## Ruddlesden–Popper KLaTiO4, +1.6% biaxial strain in the (001) plane, other dimensions held
DFT-PBEsol results
effective mass of electrons: 0.81 m0

## Rb3Ca2Cl7 (I4/mmm)
DFT (LDA) results
effective mass of electrons: 0.42 m0

## InGa2N3 (Cm, no. 8), +2% biaxial strain in the (100) plane
DFT-PBE results
effective mass of electrons: 0.07 m0

## 6H-silicon carbide (P6_3mc, no. 186), -0.5% uniaxial strain along [11-20]
WC results
remark: doubtful: the k-points may have missed a band edge, or a crossing of bands
effective mass of electrons: 0.50 m0
experimental value: unstrained SiC (6H, P63mc): electron mass = 0.61 m_e